Calculated properties

Formula	Space group	Case	Theory	Remark	Result
potassium interstitial in amorphous InGaZnO₄	-	+1 charge state, Fermi level at the middle of the gap, averaged over supercells using the most stable site in each	r2SCAN	not checked against measurements; a learned potential made the glass	E_sol vs. bulk K -2.64 eV; solution energy relative to a free K atom -3.49 eV
Si(OEt)4 adsorbed on Ir(111), with a quarter layer of O in fcc hollows (2×2)	-	adsorbed without dissociation, 0.98/nm²	r2SCAN+rVV10	at best metastable, as a reacted form is lower in r2SCAN+rVV10	net atoms-in-molecules (Bader) charge on the adsorbate 0.18 e; ΔWF on adsorption -1.35 eV
an isolated pair of neutral N and Si atoms	-	lowest electronic state found, head-on collision, by centre-of-mass energy	scalar-relativistic CCSD(T)	not checked against measurements	r_min at 1 eV 1.228 Å; r_min at 3 eV 1.187 Å; r_min at 10 eV 1.090 Å; r_min at 30 eV 0.941 Å; r_min at 100 eV 0.700 Å; r_min at 300 eV 0.4827 Å
the gas-phase dissociation BCl3(OMe2)⁻ (in loosely held pieces) → BCl2(OMe2)⁻ (as loosely held pieces) + Cl	-	-	ωB97M-V//ωB97X-D3(BJ)	not checked against measurements	0 K dissociation energy 4.55 eV
free-standing HfO₂ slab (parent phase: tetragonal P42/nmc, orientation: (112), cation layers: 8)	-	top and bottom surfaces each with 3 H₂O added per 36 Å², Miller indices of the 3.6 × 3.6 × 5.2 Å cell	r2SCAN+rVV10	not checked against measurements; it may have no barrier to the lower form; only metastable	mean cation q_Bader (cation layer 1 from the surface, two-face average) 2.66 e; mean cation q_Bader (cation layer 2 from the surface, two-face average) 2.67 e; mean cation q_Bader (cation layer 3 from the surface, two-face average) 2.67 e; mean cation q_Bader (cation layer 4 from the surface, two-face average) 2.67 e
SiO₂/Si(111)	-	Si atom (bonded to 1 H at 1.50 Å, 1 O at 1.75 Å and 3 Si at 2.35 to 2.54 Å; bonded to the added H; 0.4 Å into the Si from the interface) at interstitial H (charge -1; 0.6 Å into the amorphous SiO2 from the interface) in a stack	PBEsol ΔSCF on HSE06 geometries	atoms' shifts narrowly missed their lab check; one small model of the interface; the frozen core made Si's shifts 12% too large in test molecules	Si 2p XPS chemical shift from the mean binding energy inside the defect-free silicon 0.04 eV; Si 2p core-level shift in the initial-state approximation, relative to the average for atoms inside the silicon in the absence of the defect -0.31 eV; final-state shift ΔE_FS(Si 2p) from the mean line inside defect-free Si 0.35 eV
amorphous mixed oxide of indium, gallium and zinc in the atomic proportions 1:1:2	-	Zn atom (bonded to 3 O and 1 H; to 4 O without the defect; 1.98 Å from the defect) at an O vacancy holding two H (charge +2; as one H on metal and a hydroxyl; the missing O was bonded to 1 In and 3 Zn; nearest metals Zn at 2.0 Å, Zn at 2.0 Å, In at 2.1 Å, Zn at 2.4 Å and Zn at 3.6 Å)	r2SCAN	not checked against measurements; a learned potential made the glass; without the cell's charged background, about 0.2 eV higher per unit of positive charge; with the core hole its sign may differ	initial-state Zn 1s binding energy relative to the average for zinc in the defect-free film 1.16 eV; initial-state Zn 1s core-level binding energy shift relative to the same atom in the defect-free structure 1.06 eV
thermal Rh ALD (precursor: Rh(COD)Cp, reactant: N₂H₄, substrate: Rh(211))	-	doses: 10 Pa for 2 s then 100 Pa for 10 s, with 5 s purges, cod: 1,5-cyclooctadiene	a mean-field microkinetic model on rev-vdW-DF2 (worse than guessing on published processes)	this model missed its lab check; every site acts as a step edge in the model; the precursor already loosens a ligand as it lands; the model has no sink for the precursor's carbon, so any that stays limits growth; rests on which adsorbates are assumed to crowd each other; the precursor may go on decomposing, so the real window may end far lower; the film may be impure	T_min of the ALD window (scan range 50–400 °C) 350 °C
a-SiOₓ (x = 1.5, Si₄₄O₆₆ model)	-	one H2 molecule, diffusion bottleneck of a single cell, in an Si6O6 ring, centered 2.23 Å from the closest atom of the guest-free glass, closest contact d(H–O) = 2.46 Å	r2SCAN on r2SCAN+rVV10 geometries	not checked against measurements; the glass is a bond-switching model	gas permeation barrier, taken as the maximum insertion energy along the easiest path through the glass with respect to the free gas 0.39 eV; bottleneck energy of the easiest diffusion path through the glass, relative to the most stable site 0.45 eV
initially bare Ge(100), with buckled dimers (p(2×2)), after adsorbing 3.1 Cl per nm²	-	1.28 nm² cell	r2SCAN+rVV10	this method missed its lab check on level shifts	energy of the slab's highest occupied electronic state, with the vacuum level at zero -5.89 eV; vacuum-aligned CBM energy of the slab -5.15 eV
amorphous InGaZnO₄ generated with a cooling rate of 3 K/ps	-	O atom (bonded to 1 In, 1 Ga and 2 Zn; to 1 In, 1 Ga and 1 Zn without the defect; 3.80 Å from the defect) at interstitial H (charge +1; as a hydroxyl; nearest metals In at 2.6 Å, Zn at 2.6 Å, In at 2.6 Å, Ga at 2.7 Å and Zn at 2.9 Å)	r2SCAN	not checked against measurements; a learned potential made the glass; includes a lasting rearrangement of the glass; without the cell's charged background, about 0.2 eV higher per unit of positive charge; with the core hole its sign may differ	initial-state O 1s binding energy relative to the average for oxygen in the defect-free film 0.21 eV; initial-state O 1s core-level binding energy shift relative to the same atom in the defect-free structure 0.22 eV
Si(111) with hydrogen termination	-	reaction SiH3(g) + H* → SiH4(g) (abstraction by a radical) at a surface Si atom, 1.15 nm² supercell	RPBE//r2SCAN+rVV10	r2SCAN+rVV10 missed its lab check on barriers; no saddle was found	overall barrier E_b (biggest climb from any state to a downstream state, up to and including desorption) 0.07 eV
gas-phase dissociation Sn(tBu)(NMe2)3 → Sn(NMe2)3 + tBu	-	-	r2SCAN-D4//ωB97X-D3(BJ)	not checked against measurements	bond dissociation energy (BDE) at 0 K 1.67 eV
In-Zn-O in the amorphous phase (In:Zn at. ratio 1:3)	-	O atom (bonded to 1 In and 4 Zn; 2.95 Å from the defect) at an O vacancy holding one H (charge +1; as H on metal; the missing O was bonded to 1 In and 3 Zn; nearest metals Zn at 2.0 Å, Zn at 2.0 Å, In at 2.4 Å, Zn at 2.4 Å and Zn at 3.2 Å)	LAK on r2SCAN geometries	such values missed their lab check; a learned potential made the glass	nuclear quadrupole coupling constant C_Q of ¹⁷O 1.55 MHz
HfZrO₄	Pc, no. 7	Zr vacancy defect, polar orthorhombic phase, Hf and Zr in alternate (001) planes, charge -1, spin 1/2, about C1 symmetry, nucleus: Zr with 7 O at 2.09 to 2.32 Å, 2.98 Å from the atom with the most spin	HSE06	the state is in doubt; the isotropic part is numerically unsure by about 3 MHz; the isotropic part lacks core polarization	⁹¹Zr Fermi contact term A_iso -18.9 MHz
CH₃O* → HCHO* + H* on Co/Si-terminated CoSi₂(110)	-	-	harmonic transition-state theory on optB88-vdW//rev-vdW-DF2	the same calculation in rev-vdW-DF2 missed its lab check on barriers; the barrier may be too low, as DFT didn't follow the whole path	log10 of the forward rate constant in s⁻¹ at 200 °C -1.5; log10 of the forward rate constant in s⁻¹ at 300 °C 0.8; log10 of the forward rate constant in s⁻¹ at 400 °C 2.4; log10(k_rev/s⁻¹) at 300 °C, per site at unit coverages 3.4
reaction WF₃Cl₂(g) + e⁻ → WF₂Cl₂(g) + F⁻(g)	-	-	B2GP-PLYP-D3(BJ)//ωB97X-D3(BJ)	not checked against measurements	0 K thermochemical threshold energy 1.49 eV
amorphous TiO2 with 4.1 OH per nm²	-	reaction O-H* + Ru(EtCp)(NC4H4) → O-Ru(NC4H4)* + EtCpH (Ru(EtCp)(NC4H4) = (ethylcyclopentadienyl)(pyrrolyl)ruthenium), 1.46 nm² cell, gas at 10 Pa	transition-state theory on optB88-vdW//r2SCAN+rVV10	r2SCAN+rVV10 missed its lab check on sticking probabilities; one patch of a glass that a learned potential made; other bonds change too; the product can fall back, so it assumes a further step that takes 1 s; the saddle may be that of another motion; with estimated vibrations	log10 of net reaction events per site per second at 150 °C, disregarding competing reactions -18.7; log10 of net reaction events per site per second at 250 °C, disregarding competing reactions -15.1; log10 of net reaction events per site per second at 350 °C, disregarding competing reactions -13.5; log10 of net reaction events per site per second at 450 °C, disregarding competing reactions -13.7
reaction Ru(cymene)(chd)* → Ru(cyclo[CH2CHCHCHCHCH])(cymene)* + H* on Ru(0001) precovered with 3.8 NH per nm²	-	1.59 nm² cell, chd: 1,3-cyclohexadiene, cymene: p-cymene	harmonic transition-state theory on RPBE//rev-vdW-DF2	any barrier to entering the layer is left out; may be too fast, as any rise to the separated fragments isn't counted	log10 of the reactive sticking probability at 300 °C, assuming no blocking by the layer -23.3
amorphous Al₂O₃ with 7.2 F/nm²	-	ligand transfer F* + Hacac → acac* + HF, which hands acac to a top Al atom (originally bonded to 2 O and 2 F), 1.11 nm² surface cell	r2SCAN+rVV10	one patch of a glass that a learned potential made; the surface is metastable, as it has a lower form	length of the newly formed O-Al bond in the product 1.83 Å
amorphous mixed oxide of indium, gallium and zinc in the atomic proportions 2:2:1	-	In atom (neighbours O at 2.05, 2.15, 2.26, 2.40 and 2.64 Å; H at 1.72 Å; nearest metal Ga at 3.20 Å; 1.72 Å from the defect) at interstitial H (charge -1; as H on metal; nearest metals In at 1.7 Å, Ga at 2.5 Å, Ga at 2.6 Å, Ga at 3.3 Å and Ga at 3.3 Å)	LAK ΔSCF on r2SCAN geometries	not checked against measurements; a learned potential made the glass; the structure isn't a minimum in HSE06; usually not the lowest form at this charge; without the cell's charged background, about 0.2 eV higher per unit of positive charge	core-electron binding energy shift ΔCEBE of In 3d from the In mean in the defect-free film -0.08 eV
free-standing monolayer WSe2 (2H) under 2% biaxial tension	-	-	rev-vdW-DF2	such values missed their lab check	valence band maximum vs. vacuum -5.41 eV
OH-terminated amorphous SiO₂ (4.1 OH nm⁻²)	-	C atom (in C2H6HfO2; bonded to 3 H and O; 0.9 Å above the adsorbate-free surface's top heavy atom) of the adsorbed product of the step O-H* + O-Hf(OMe)3* → (O)2Hf(OMe)2* + MeOH (earlier: Hf(OMe)4 monomer binds at O-H and loses OMe as MeOH), surface coverage 0.69 nm⁻²	HSE06 ΔSCF on r2SCAN+rVV10 geometries	its lab check passed, but had no case like this; one small patch, and a learned potential made the glass; the surface is metastable, as it has a lower form; the product may have lower forms	C 1s XPS peak position on a binding-energy scale zeroed at the adsorbate-free surface's vacuum level and calibrated with one measured line 292.61 eV
permingeatite (Cu₃SbSe₄)	-	relaxed using the r2SCAN functional	PBEsol + Boltzmann transport with a constant mean free path	the same calculation in r2SCAN missed its lab check	initial slope dρ_H/dB of the ordinary Hall resistivity for B ∥ a at 295 K (negative if electron-like) 12.9 ×10⁻¹⁰ m³/C; initial slope dρ_H/dB of the ordinary Hall resistivity at 295 K for B ∥ c (negative if electron-like) 0.718 ×10⁻¹⁰ m³/C; direction-averaged ordinary low-field Hall coefficient R_H at 295 K (negative for electrons) 8.87 ×10⁻¹⁰ m³/C
the gas-phase reaction WCl5 + cyclo[OSiH2OSiH2OSiH2] → W(OSiH2OSiH2OSiH2Cl)Cl4	-	second reactant: a molecular model of a siloxane ring of three Si; surface modeled: silica	PBE0-D3(BJ)//ωB97X-D3(BJ)	not checked against measurements; the new group bends back onto the metal, which a surface may not allow; strong spin-orbit coupling is left out; the bond is only partly broken in the product	ΔH_rxn at 298 K -59.0 kJ mol⁻¹
gas-phase reaction Ca(Me-amd)2 + H2O → Ca(OH)(Me-amd) + HMe-amd	-	Me-amd: N,N'-dimethylacetamidinato	ωB97M(2)//PBE0-D3(BJ)	not checked against measurements	enthalpy of reaction at 298 K 38.3 kJ mol⁻¹
dissociation of adsorbed CH₂NH₂ into adsorbed CHNH₂ and H on Mo/Si-terminated tetragonal MoSi₂(110)	-	-	harmonic transition-state theory on r2SCAN+rVV10//rev-vdW-DF2	the same calculation in rev-vdW-DF2 missed its lab check on barriers	log10 of the forward rate constant in s⁻¹ at 200 °C 5.2; log10 of the forward rate constant in s⁻¹ at 300 °C 6.5; log10 of the forward rate constant in s⁻¹ at 400 °C 7.4; log10(k_rev/s⁻¹) at 300 °C, per site at unit coverages 6.2
the transition state of the gas-phase reaction HfCl4 + Si(NH2)3 → HfCl3 + SiCl(NH2)3	-	doublet path; second reactant: a molecular model of a K centre, which is a threefold Si with an unpaired electron; surface modeled: silicon nitride	ωB97X-D3(BJ)	another of the model's groups binds in the highest saddle, which may lie too low	r_Hf–Cl (breaking bond) 2.63 Å; bond order (Mayer) of the Hf–Cl bond undergoing cleavage 0.43; forming Si–Cl bond length 2.22 Å; Mayer bond order (MBO) of the Si–Cl bond being formed 0.79
hydrogenated amorphous silicon carbonitride (SiCN:H) with 39% H (modelled as Si36N22C28H54)	-	one CO2 molecule	transition-state theory on r2SCAN+rVV10	not checked against measurements; the glass is a bond-switching model; for the intact gas, which may also react with the glass; uncertain by an order of magnitude or more; a real film may be far more permeable; in some cells the top is approximate, as no saddle converged	common logarithm of the infinite-dilution permeability in mol m⁻¹ s⁻¹ Pa⁻¹ at T = 200 °C (median of 5 supercells) -17.7; common logarithm of the infinite-dilution permeability in mol m⁻¹ s⁻¹ Pa⁻¹ at T = 400 °C (median of 5 supercells) -16.9
N-for-O substitution with extra F near the interface of a-SiO₂ capping a-InGaZnO₄ (model 2)	-	6.4 angstroms inside the InGaZnO₄ (amorphous) from interface 1	r2SCAN	one site in one model; includes a wider rearrangement of the stack; not checked against measurements	E_b(F) at constant q = +2 (vs. free F atom, E_b > 0 means bound) 3.28 eV; E_b(F) at constant q = 0 (vs. free F atom, E_b > 0 means bound) 3.05 eV
solid Hf(C5H5)2(OMe)Cl	-	molecular crystal, space group Pbca, 8 formula units per primitive cell, hypothetical packing copied from the Ti analogue	r2SCAN+rVV10//rev-vdW-DF2	the same calculation in rev-vdW-DF2 missed its lab check on differences between like compounds	ΔE_sub (static, no vibrations) 117.2 kJ mol⁻¹; estimated sublimation enthalpy ΔH_sub at 298 K (static ΔE_sub − 2RT) 112.2 kJ mol⁻¹
C on B's site beside C on N's site in free-standing monolayer h-BN	-	-	r2SCAN+rVV10	the electrons may not be bound; such values missed their lab check	acceptor ionization energy (-/0) 5.37 eV; CTL (0/-1) w.r.t. vacuum -0.67 eV